According to DFT-HSE06, N in an interstitial position in β-gallium sesquioxide (charge +1, spin 1, about Cs symmetry, nucleus: Ga with 4 O at 1.83 to 1.86 Å, 3.08 Å from the atom with the most spin) has a N↑ − N↓ in the atom's Voronoi cell of 0.001 electrons, a s contribution to the site's PAW-sphere spin magnetisation of -0.001 electrons and an integrated p spin density inside the atomic PAW sphere of -0.001 electrons.